hexagonal ruthenium metal (space group P6_3/mmc), free-standing (0001) nanofilm (thickness 0.64 nm), 3-atomic-layer slab, ordered H adsorption on the top side at a coverage of 7.9 × 10¹⁴ atoms/cm², conduction along [1-100] at 300 K | r²SCAN (remark: not checked against measurements) | ballistic conductance per unit width 12.5 G₀/nm | ballistic conductance per unit cross-sectional area 1.51 ×10¹⁵ S/m² | ballistic conductance per area normalized to the bulk value 1.08 | CRTA conductivity divided by the bulk value at identical τ 0.845 | ballistic conductance relative to the clean film along the same crystal direction 0.950
non-crystalline InGaZnO4, O atom (of a hydroxyl; neighbours Zn at 1.95 Å (which has 4 O), In at 2.11 Å (6 O), In at 2.41 Å (6 O); H at 0.979 Å; 0.98 Å from the defect) at interstitial H (charge +1; as a hydroxyl; nearest metals Zn at 2.3 Å, Zn at 2.5 Å, In at 2.5 Å, In at 2.6 Å and In at 2.8 Å) | LAK ΔSCF on r2SCAN geometries (remark: a learned potential made the glass; without the cell's charged background, about 0.2 eV higher per unit of positive charge) | ΔBE(O 1s) relative to the O mean in the defect-free film 1.15 eV
monoclinic HfO2 (space group P21/c), Li on Hf's site, net spin 0 μB at charge -1 and 1 μB at charge -2, in a metastable form at charge -2 | DD-r2SCAN (remark: one charge is never the lowest (negative U); the carrier changes its orbital on the way; one vibration describes it poorly; from an extrapolated curve; such barriers missed their lab check, and real ones can be far lower) | classical electron capture barrier at charge -1 from the configuration coordinate diagram 0.00 eV | activation barrier for capture of an electron at charge -1, Marcus model 0.03 eV
unmodified copper (111), ordered monolayer of the phosphonic acid C11H26NO3P (R-PO(OH)2 → RPO3H* + ½ H2, R = 11-aminoundecyl) | rev-vdW-DF2 (remark: not checked against measurements; a small difference, which magnifies errors) | differential reaction energy per molecule from 3.64 to 4.55 molecules/nm² (negative = favorable) -2.3 eV | differential reaction energy per molecule from 4.55 to 5.21 molecules/nm² (negative = favorable) -2.2 eV
a-SiO2 (4.1 OH/nm²), Al atom (in C4H10AlO; bonded to O and C, and to O of the surface) of reacted AlMe2(OiPr) (split into C4H10AlO (on O) and CH3 (on Si)), adsorbate coverage of 0.69 per nm² | r2SCAN on r2SCAN+rVV10 geometries (remark: one small patch, and a learned potential made the glass; the surface is metastable, as it has a lower form; other products may be lower) | Bader charge on Al in the ground state 2.39 e | QTAIM charge of Al in the presence of the core hole, including the hole's charge 2.63 e | gain in QTAIM electron population of the adsorbate due to the core hole (exaggerates the charge transfer) 0.22
bare W(110), tetrakis(dimethylamido)molybdenum adsorbed on a full inhibitor layer of butanethiol (bound by BuSH → C4H9* + S* + ½ H2; 2.7 per nm²), less one molecule per cell,, 1.48 nm² cell | r2SCAN+rVV10 (remark: not checked against measurements; it binds more strongly between the inhibitors) | E_ads of the molecule (negative = bound) -1.18 eV
beta-trisilicon tetranitride, Mn-on-Si substitution, charge +1, spin 1, about Cs symmetry, nucleus: N with 2 Si at 1.75 to 1.76 Å and 1 Mn at 1.78 Å, 1.78 Å from the atom with the most spin, mean of 2 alike | r2SCAN on HSE06 geometries (remark: in a test radical the isotropic part was over 25% off the all-electron value) | ¹⁴N isotropic hyperfine coupling constant -0.05 MHz | dipolar hyperfine coupling T of ¹⁴N (A∥ = A_iso + 2T) 2.06 MHz
OH/H-terminated Si(100)-(2×1) (one of each per dimer, all OH on the same side of the dimer row), N atom (in C6H16HfN2; bonded to 2 C and Hf; one of 2 alike) of the adsorbed product of the step O-H* + O-Hf(NEtMe)3* → (O)2Hf(NEtMe)2* + HNEtMe (earlier: Hf(NEtMe)4 binds at O-H and loses NEtMe as HNEtMe), adsorbate coverage of 0.85 per nm² | r2SCAN+rVV10 (remark: the product may have lower forms) | minimum N–C bond length 1.45 Å | length of the longest nitrogen–carbon bond 1.46 Å | bond distance R(N–Hf) 2.01 Å | perpendicular height above the outermost heavy atom of the adsorbate-free substrate 2.6 Å